Computed values

With DFT (PBEsol), we obtain for the band of the skeletal bend at CH bonded to two C and N (mixed with the rock of CH3 bonded to C; Ru-N stretch of N bonded to two C and Ru; the highest in wavenumber of 3 such; one mode per cell) at the reacting site after the step SiH3(NiPr2) → SiH3* + NiPr2* on Ru(0001) (clean) (lateral cell size 1.0 nm²) (remark: such values missed their lab check in r2SCAN+rVV10; the product may have lower forms) a harmonic frequency ω of 415 cm⁻¹. Calculations on Rh solute in TiSi (titanium monosilicide) (space group Pnma) (rich limits from the elemental reference phases or the onset of spontaneous vacancy formation, neglecting secondary compound phases) with PBEsol on r²SCAN geometries (remark: the same calculation in r2SCAN missed its lab check; this route is in doubt) yield a Q (V_Si mechanism, equilibrium, Ti-rich, from the most stable site) of 3.12 eV and an equilibrium activation energy Q for diffusion via Si vacancies in the Si-rich limit, measured from its lowest-energy site of 6.36 eV. Calculations on the band of the O-H stretch of OH bonded to Hf (the highest in wavenumber of 3 such; one mode per cell) at the reacting site before the step Hf-O-H* + SiMe3(NMe2) → Hf-O-SiMe3* + HNMe2 (earlier: HfCl4 binds at O-H and loses Cl as HCl, then H2O replaces the grafted group's Cl with OH, releasing HCl (three times)) on hydroxylated (101) face of α-cristobalite SiO2 with 4.9 OH nm⁻² present as single silanols (lateral cell size 1.6 nm²) with rev-vdW-DF2 (remark: such values missed their lab check in r2SCAN+rVV10) yield a harmonic frequency ω of 3804 cm⁻¹. With hybrid DFT (HSE06), we obtain for a complex of zirconium on the aluminum site and oxygen on the nitrogen site in wurtzite aluminium nitride (space group P63mc) (charge 0, spin 1, about Cs symmetry, nucleus: Al with 1 O at 1.82 Å and 3 N at 1.85 to 1.88 Å, 3.21 Å from the atom with the most spin, mean of 2 alike) (remark: the ground state is unsure; the isotropic part lacks core polarization) a ²⁷Al isotropic hyperfine coupling constant of 5.12 MHz and a ²⁷Al anisotropic hyperfine constant b (A∥ = a + 2b) of 0.49 MHz.